Crystal, Case, Method, Remark, Result
InAlP2 (P-4m2) with Sn on 3.12% of the In sites (3.4×10²⁰ cm⁻³), "ordered alloy, periodic array of neutral dopants, at the undoped r2SCAN lattice, no spin-orbit coupling", r2SCAN meta-GGA, not checked against measurements; its carriers are neither clearly free nor bound, "doping-induced valence band edge shift (aligned at the host cores) -0.016 eV; band-unfolding weight of the VBM state 99 %; Sn character at the top of the valence band 0.2 %; shift of the conduction band minimum on doping, referenced to the host atomic cores -0.039 eV; spectral weight retained by the conduction band edge 98 %; percentage contribution of tin to the conduction band minimum (CBM) 4.1 %"
V_O near the Si2N2O/Si(001) interface, "layer: amorphous Si2N2O, distance from interface 1: 0.3 Å, bonded atoms: 2 Si", HSE06 hybrid DFT, one site in one model; a metastable level; the carrier is trapped on other atoms nearby; not converged with the cell's size; this method missed its lab check, "E(+2/+1) − EV, with EV of Si 0.40 eV; (+2/+1) charge transition level below the CBM of Si 0.73 eV; Et − Ev (+2/+1), a-Si2N2O 1.91 eV; depth of the (+2/+1) defect level below the conduction band edge of amorphous Si2N2O 3.10 eV"